Calculated properties

crystal, symmetry, theory, remark, result
O6RbSe2Y, Pnma, DFT-HSE06, -, "calculated smallest direct band-gap energy Eg,dir 5.65 eV; calculated band gap with SOC 5.62 eV"
I4/mmm In(101) on R3m MoS2(0001), -, r2SCAN+rVV10 with HSE06 band edges, this method failed a lab check: a barrier's change between two metals on one substrate, n-type Schottky barrier height 0.364 eV; p-type Schottky barrier height 1.05 eV
P63/mmc C(0001) on P63/mmc WSe2(0001), -, r2SCAN+rVV10 with HSE06 band edges, this method failed a lab check: a barrier's change between two metals on one substrate, n-type Schottky barrier height 0.964 eV; p-type Schottky barrier height 0.452 eV
P-3m1 ZrSe2(0001) on P-3m1 Mg3Sb2(0001), -, r2SCAN+rVV10 with HSE06 band edges, -, VBO (ZrSe2 relative to Mg3Sb2) -1.02 eV; CBO (ZrSe2 relative to Mg3Sb2) -0.696 eV